DFT results

PW91 gives AlGaBP3 (Pm) (remark: doubtful: it includes the strain energy of another functional's geometry) an energy of mixing from Ga2BP3 and Al2BP3 in the Pm structure of 1.600 meV/atom.